Formula  Symmetry  System  Method  Remark  Substitution energy [eV]
Ta4Cr2C3  P3m1  Hf substituting for Ta (site 4 of 4), 1 in 16  DFT-HSE06  -  0.4
K₂ScBiTe₄  P2/m  arsenic replacing tellurium (next to 2 Bi, 3 K and 1 Sc), 1 in every 16 substituted  DFT-HSE06  doubtful: it includes the strain energy of another functional's geometry  1.9
ZrPd2Sb  P63/mmc  Ge substituting for Sb, 1 in 8  vdW-DF3-opt2  -  -0.1
Ba2Cu6P3  P-62m  Sr substituting for Ba, 1 in 6  DFT-HSE06  -  0.2
orthorhombic La₂CuO₄  -  cadmium replacing lanthanum, 1 in every 8 substituted  DFT-HSE06  -  6.8
stannite Cu₂CdSnS₄  -  arsenic replacing tin, 1 in every 4 substituted  TM  doubtful: it includes the strain energy of another functional's geometry  1.7
GdTaO4  P2/c  Te substituting for Ta, 1 in 4  OFR2  -  7.7
SnPtS₃Te  Cm  phosphorus replacing tellurium (site 1 of 2), 1 in every 4 substituted  DFT (LDA)  doubtful: it includes the strain energy of another functional's geometry  0.5
ZrNbV₄  F4̄3m  tantalum replacing vanadium, 1 in every 16 substituted  DFT-r2SCAN  -  0.1
Mo₂Ga₂C  P6₃/mmc  silicon replacing gallium, 1 in every 16 substituted  MACE-MPA-0 (machine-learned potential)  -  -0.1
CaGeO₃ wollastonite  P1̄  tin replacing germanium (site 2 of 3), 1 in every 6 substituted  MACE-MPA-0 (machine-learned potential)  -  1.4
Pt₂NiZn  I4/mmm  iridium replacing platinum, 1 in every 16 substituted  DFT-r2SCAN  -  0.6
Hf₂TiSSe₅  P3m1  bromine replacing sulfur, 1 in every 4 substituted  r²SCAN+D3(BJ)-ATM+SOC  doubtful: it includes the strain energy of another functional's geometry  0.5
In₃Ga₃Al₂Sb₈  Cm  germanium replacing gallium (site 1 of 3), 1 in every 9 substituted  SCAN+rVV10  doubtful: it includes the strain energy of another functional's geometry  0.8
H₃Sn₂PCO₃Cl₂  P1̄  germanium replacing phosphorus, 1 in every 4 substituted  r²SCAN+rVV10  doubtful: it includes the strain energy of another functional's geometry  3.7
cubic Laves phase ScAl₂  -  yttrium replacing scandium, 1 in every 8 substituted  DFT-PBEsol  -  -0.1